DFT results

| crystal | system | theory | remark | log10 of the ratio of the uptake rate on Mo(110) to that on AlN at 250 °C | log10 of the ratio of the uptake rate on Mo(110) to that on AlN at 400 °C | log10 of the ratio of the uptake rate on Mo(110) to that on AlN at 550 °C |
|---|---|---|---|---|---|---|
| pristine Mo(110) against AlN(0001) whose top-layer Al atoms carry NH2 (75%) or NH3 (25%) | initial uptake of MoCl5 after the inhibitor (dimethylamino)trimethylsilane (100 Pa; a layer with a one-molecule gap in each cell wherever it stays), precursor at 10 Pa | transition-state theory on rev-vdW-DF2//r2SCAN+rVV10 (no better than guessing on published processes) | this method missed its lab check on sticking probabilities; first steps on ideal surfaces, not a film's selectivity; this approach missed its lab check on selectivity; uptake on AlN may be too low; uptake on Mo(110) may be too high | 4.6 | 4.7 | 4.7 |